{"compound": "YRu2CP", "space_group": "Cmcm", "method": "DFT-PBEsol", "heat of formation [eV per atom]": -0.7}